Computed values

crystal	symmetry	system	method	remark	result
bare Mo(110)	-	reaction Mo(PhEt)2 → Mo(PhEt)* + PhEt* (Mo(PhEt)2 = bis(ethylbenzene)molybdenum), 1.12 nm² cell	r2SCAN+rVV10	this method missed its lab check on barriers; a higher saddle may lie on the way; crowded by its periodic images; the adsorbed molecule has a nearly broken bond; the saddle may be that of another motion	transition-state energy relative to the adsorbed state 0.75 eV
step in which adsorbed CH₃CO and adsorbed O react to give adsorbed CH₂CO and adsorbed OH on Ru(10-15)	-	-	harmonic transition-state theory on r2SCAN+rVV10//rev-vdW-DF2	the same calculation in rev-vdW-DF2 missed its lab check on barriers	log10(kf/s⁻¹) at 200 °C, per site at unit coverages 2.1; log10(kf/s⁻¹) at 300 °C, per site at unit coverages 3.8; log10(kf/s⁻¹) at 400 °C, per site at unit coverages 5.1; 300 °C reverse rate constant per site at unit coverages, log10(k/s⁻¹) 4.3
gaseous EtC≡CEt	-	name: 3-hexyne	binary-encounter-Bethe (BEB) theory on Hartree-Fock orbitals with an ωB97M-V threshold	not checked against measurements	total ionisation cross section σ_ion for 70 eV electrons 14.9 Å²; total ionisation cross section σ_ion for 100 eV electrons 14.5 Å²; total ionisation cross section σ_ion for 200 eV electrons 11.4 Å²; total ionisation cross section σ_ion for 500 eV electrons 6.65 Å²; total ionisation cross section σ_ion for 1000 eV electrons 4.02 Å²
initially bare bixbyite In₂O₃(111) surface after replacement of 5.1 O/nm² with Cl (2 Cl per O replaced)	-	1.78 nm² surface cell	r2SCAN+rVV10	a rebuilt layer, which a real surface needn't reach	ΔV_vac relative to the unmodified surface, referenced to the bulk-like potential in the slab interior 1.72 eV
nitrogen substituting for oxygen in amorphous InGaZnO₄ generated with a cooling rate of 3 K/ps	-	O site originally coordinated by Ga (1.82 Å), Zn (1.91 Å) and In (2.07 Å)	HSE06 (relaxed in HSE06)	a learned potential made the glass; not checked against measurements, and a related check on crystals missed; the RPA puts such levels lower in energy; one site in one model	(+/−) level's depth below the conduction band minimum 0.64 eV
(111)-oriented CoSi₂ with a bare surface ending in the atomic planes Si, Co, Si	-	Cl atom (in CH3AlCl; bonded to Al, and to Si of the surface) of reacted AlMe2Cl (split into CH3AlCl (on Co and Si) and CH3 (on Si)), adsorption density 0.91 nm⁻²	RPBE ΔSCF on r2SCAN+rVV10 geometries	not checked against measurements; other products may be lower	core-level Cl 2p3/2 binding-energy shift (relative to Cl bonded to Al in gaseous AlMe2Cl, after adding the adsorbate-free surface's work function) -1.15 eV
Si dangling bond (backed by two Ge and one Si) with added NH2 near the interface of HfO2/SiO2 on Si0.75Ge0.25(001) strained to Si	-	0.6 Å into Si₀.₇₅Ge₀.₂₅ from interface 4, the lower-side (001) Si₀.₇₅Ge₀.₂₅–SiO₂ interface	HSE06	one site in one model; the site was built around H, so may be tight; a lower structure may be missing; the passivant also bonds to other atoms; not checked against measurements	binding energy (positive if bound) relative to a free NH₂ radical, charge 0 before and after 3.22 eV; binding energy (positive if bound) relative to a free NH2 radical (Fermi level at the VBM of Si0.75Ge0.25) 3.22 eV; binding energy (positive if bound) relative to a free NH2 radical (Fermi level at mid-gap of Si0.75Ge0.25) 3.22 eV; binding energy (positive if bound) relative to a free NH2 radical (Fermi level at the CBM of Si0.75Ge0.25) 2.79 eV
Ru(CH₃)Cl₃* → RuCl₃* + CH₃* on Al-terminated RuAl(100)	-	-	optB88-vdW//rev-vdW-DF2	this method puts whole depositions too far uphill; a bond is so stretched that an adsorbate may be little more than its pieces	energy change of the surface reaction, each species adsorbed on its own 0.16 eV
amorphous HfO2 between TiN(001) electrodes	-	O atom (bonded to 3 Hf at 2.12 to 2.42 Å and 1 Ti at 2.14 Å; 2.5 Å from the defect's centre; 2.2 Å into the amorphous HfO2 from the electrode's outer plane) at an O vacancy (4.3 Å into the amorphous HfO2 from the electrode's outer plane) in a stack	LAK ΔSCF on r2SCAN geometries	atoms' shifts narrowly missed their lab check; one small model of the interface; the stack has a lower, rebuilt form; the oxide's binding energies are probably too high	binding energy of the oxygen 1s core level from the Fermi energy, calibrated using one experimental line 531.00 eV
Ir	#225	self-supporting film (orientation (110), thickness 0.68 nm), 5 atomic layers thick, top surface covered by an ordered nitrogen overlayer at 9.5 atoms nm⁻², T = 300 K, current ∥ [001]	r²SCAN	not checked against measurements; the adsorbed layer is unstable against desorbing as molecules	Sharvin conductance per width GSh/W at a Fermi-level offset of -0.2 eV 7.61 G₀/nm; Sharvin conductance per width GSh/W at a Fermi-level offset of -0.1 eV 8.91 G₀/nm; Sharvin conductance per width GSh/W at a Fermi-level offset of +0.1 eV 7.92 G₀/nm; Sharvin conductance per width GSh/W at a Fermi-level offset of +0.2 eV 7.30 G₀/nm
amorphous Si2N2O with 1.7 NH2, 3.4 OH and 3.4 NH per nm²	-	reaction N-H* + SiCl4 → N-SiCl3* + HCl, 1.18 nm² cell	HSE06-D3(BJ)//r2SCAN+rVV10	r2SCAN+rVV10 missed its lab check on barriers; its edge-sharing tetrahedra may be unusually reactive; one patch of a glass that a learned potential made; the slab has a lower form	transition-state energy relative to the adsorbed state 0.51 eV; ΔE‡ relative to the separated reactants -0.05 eV
wurtzite BeO	-	Mo-for-Be substitution (Mo_Be)	r2SCAN with HSE06 band edges	less sure for a partly filled d or f shell; an unsure finite-size correction; the host's gap may be too narrow	(3+/2+) level relative to the valence band maximum 1.48 eV; (3+/2+) level's depth below the conduction band minimum 8.09 eV; (2+/+) level relative to the valence band maximum 4.17 eV; (2+/+) level's depth below the conduction band minimum 5.39 eV
isolated slab with 8 metal-atom layers built from bulk ferroelectric Pca21 Hf₀.₅Zr₀.₅O₂ in the (001) orientation	-	P ∥ c, alternating Hf/Zr planes, 1 × (OH⁻ on the P+ face, H⁺ on the P− face) adsorbed per 26 Å²	r2SCAN+rVV10	not checked against measurements	cation layer 1 effective coordination number (layers numbered from the +P face) 5.5; cation layer 2 effective coordination number (layers numbered from the +P face) 6.8; cation layer 3 effective coordination number (layers numbered from the +P face) 6.8; cation layer 4 effective coordination number (layers numbered from the +P face) 6.8; cation layer 5 effective coordination number (layers numbered from the +P face) 6.8; cation layer 6 effective coordination number (layers numbered from the +P face) 6.8
Si(001)-2×1 with all other surface sites capped by H	-	band of the Ge-Si stretch of SiH2 bonded to Cl and Ge (one mode per cell) at the reacting site after the step SiH2Cl2(g) → SiH2Cl* + Cl* (at neighbouring atoms of two dimers in one row (bare Ge and bare Ge)), cell area 2.4 nm²	GGA-PBEsol	not checked against measurements; the product may have lower forms	IR intensity per cell with the field normal to the surface 0.0 km/mol
SbI₃ on the hydroxylated (0001) face of alpha-phase Al₂O₃ bearing 15.3 bridging OH nm⁻²	-	molecular adsorption, coverage 0.73 nm⁻²	r2SCAN+rVV10	-	Q_Bader(adsorbate), net -0.05 e; ΔE_vac on adsorption 1.54 eV
isolated system of one neutral ruthenium atom and one neutral bismuth atom	-	lowest electronic state found, relative to the separated-atom limit	scalar-relativistic Hartree-Fock	not checked against measurements; lacks spin-orbit coupling, which matters here	interatomic potential energy U(r) at r = 2 Å 5.508 eV; interatomic potential energy U(r) at r = 2.2 Å 2.134 eV; interatomic potential energy U(r) at r = 2.4 Å 0.634 eV
abstraction RhCl(PF₃)₂(g) + CH₃(g) → Rh(PF₃)₂(g) + CH₃Cl(g)	-	-	PW6B95-D3(BJ)//ωB97X-D3(BJ)	the same calculation in ωB97M-V missed its lab check on transition metals' reaction enthalpies	heat of reaction ΔH at 298 K -4.2 kJ mol⁻¹
the gas-phase dissociative electron attachment e⁻ + MoO2Cl(OiPr) → MoO2(OiPr)⁻ + Cl	-	-	ωB97M-V//ωB97X-D3(BJ)	not checked against measurements; far from the other functionals	thermochemical onset at 0 K 2.33 eV
additional F atom in a-W₂N	-	mean of the supercells, without zero-point correction	r²SCAN	not checked against measurements; the glass itself settled at a site, which makes this unsure; a most stable site has a host atom moved to another place, and a lower one may have been missed; a cell of the glass isn't fully settled; a learned potential made the glass	solution energy per atom at the most stable site relative to F₂ gas -3.10 eV
CuAl2	I4/mcm	free-standing 1.91 nm diameter [001] nanowire, 96 atoms per repeat, as Al64Cu32	PBEsol on rescaled r2SCAN geometries	this method missed its lab check on elements' work functions	workfunction ϕ 4.38 eV
(La, Sc) co-doped Ruddlesden-Popper Sr₂TiO₄ (2 La on Sr sites and 2 Sc on Ti sites per 4 formula units)	-	lowest arrangement found, stress-free, space group Pc	r2SCAN+rVV10	not checked against measurements	O character of the VBM 0.93; Ti contribution to the conduction band minimum 0.72; Sc contribution to the conduction band minimum 0.16; O contribution to the conduction band minimum 0.05
B-substituted wurtzite AlN (25% cation-site substitution)	-	stress-free, Al₃₆B₁₂N₄₈ SQS supercell, one configuration, monodomain	GGA-PBEsol	not checked against measurements	elastic stiffness constant C11 427 GPa; elastic stiffness constant C12 149 GPa; elastic stiffness constant C13 118 GPa; elastic stiffness constant C33 382 GPa; elastic stiffness constant C44 125 GPa
an extra Ru atom in hydrogenated amorphous silicon carbonitride (SiCN:H) with 21% H	-	charge +4, Fermi level at mid-gap, mean over cells' lowest sites	r2SCAN+rVV10 on r2SCAN geometries	not checked against measurements; the glass is a bond-switching model; the guest binds to a flaw of the glass in some cells; the glass settled further in some cells; charge or spin leaves the guest in some cells	insertion energy relative to bulk Ru 7.98 eV; dissolution energy with respect to a free Ru atom 1.31 eV
Cl⁺ fragment ion production via e⁻ + GeClI₂ → GeI₂ + Cl⁺ + 2e⁻ in the gas phase	-	-	ωB97M-V//ωB97X-D3(BJ)	not checked against measurements	thermochemical onset at 0 K 15.19 eV
B2 MgAu	Pm-3m	-	GGA-PBEsol	not checked against measurements	ρ₀λ figure of merit in the constant-mean-free-path approximation 8.69 ×10⁻¹⁶ Ω m²
a-SiO₂ slab with 4.1 surface OH per nm²	-	reaction O-[C4H12NSi]* + Mo(NtBu)2(NMe2)2 → O-Mo(NtBu)2(NMe2)* + [C4H12NSi]NMe2 (Mo(NtBu)2(NMe2)2 = bis(tert-butylimido)bis(dimethylamido)molybdenum) at a full inhibitor layer of bis(dimethylamino)dimethylsilane (bound by SiMe2(NMe2)2 + H* → SiC4H12N* + C2H7N; 2.1 per nm²), A = 1.45 nm², P = 10 Pa	transition-state theory on HSE06-D3(BJ)//r2SCAN+rVV10	not checked against measurements; from a constrained structure, not a true saddle; one patch of a glass that a learned potential made; the slab has a lower form; with estimated vibrations	base-10 logarithm of the unimolecular rate constant from the adsorbed state in s⁻¹ at 250 °C -14.1
atomic Rh adsorbed on Rh(211)	-	-	rev-vdW-DF2	-	shortest rhodium-rhodium bond from adsorbate to surface 2.53 Å
NH₂/NH-terminated amorphous Si₃N₄ (4.3 NH₂/nm², 4.3 NH/nm²)	-	reaction N-H* + Ru(tmm)(CO)3 → N-Ru(CO)3(tmm·H)* (Ru(tmm)(CO)3 = tricarbonyl(trimethylenemethane)ruthenium) at a full inhibitor layer of HCOOH (bound by HCOOH + NH2* → CHO2* + NH3; 4.3 per nm²), less one molecule per cell,, A = 1.16 nm², P = 10 Pa	transition-state theory on r2SCAN+rVV10	not checked against measurements; from a constrained structure, not a true saddle; its edge-sharing tetrahedra may be unusually reactive; one patch of a glass that a learned potential made; the product can fall back, so it assumes a further step that takes 1 s; the slab has a lower form; the true top may be higher; with estimated vibrations	log10 of the net turnover frequency in s⁻¹ at 150 °C, neglecting competing reactions -13.1; log10 of the net turnover frequency in s⁻¹ at 250 °C, neglecting competing reactions -13.2; log10 of the net turnover frequency in s⁻¹ at 350 °C, neglecting competing reactions -13.3
surface reaction NiCl₂* → NiCl* + Cl* on the Ni-terminated δ-Ni₂Si(100) surface (axes b < a < c)	-	-	r2SCAN+rVV10//rev-vdW-DF2	this method puts whole depositions too far uphill	energy change of the surface reaction, each species adsorbed on its own -0.25 eV
tetragonal P42/nmc ZrO₂ with Tb substituting 6.25% of the cation sites and charge-compensating vacancies on 1.56% of the O sites	-	zero stress, one Zr₃₀Tb₂O₆₃ special quasirandom structure (SQS)	r²SCAN	not checked against measurements	ε∞ (mean) 5.02
gaseous SnH2I	-	name: dihydridoiodotin	ωB97M-V without VV10//ωB97X-D3(BJ)	-	dipole moment 1.81 D
the reaction CH2NH* → CHNH* + H* on N-terminated ε-TaN(10-11)	-	-	harmonic transition-state theory on r2SCAN+rVV10//rev-vdW-DF2	the same calculation in rev-vdW-DF2 missed its lab check on barriers	log10 kf(200 °C) in s⁻¹ 7.4; log10 kf(300 °C) in s⁻¹ 8.3; log10 kf(400 °C) in s⁻¹ 9.0; 300 °C reverse rate constant per site at unit coverages, log10(k/s⁻¹) 1.6; common logarithm of the reaction probability per molecule striking the surface from the gas at 300 °C 0.0